Task: estimate the r2SCAN result for Mn substituting for Al at the Σ3 (111)[1-10] symmetric tilt grain boundary in RhAl with the CsCl structure (solute at the most compressed Al site of the GB, 1 atom per 0.61 nm²) (remark: not checked against measurements).
Answer: segregation energy relative to a substitutional site in bulk RhAl (negative = favorable segregation) 0.03 eV